Calculated properties

half-Heusler YNiBi, compare: mixture by PBE against the same mixture -> energy above the competing phase assemblage with the Perdew-Burke-Ernzerhof functional -77 meV/atom
Ca4Pd3Pt3Be2 [R-3m] by r²SCAN -> formation energy from the elements -0.8 eV per atom
Zr3WOs3Si2 [P-62m] by r²SCAN -> theoretical band gap Eg 0.0 eV
manganese carbodiimide [Pnma] by HSE -> theoretical smallest direct gap 4.01 eV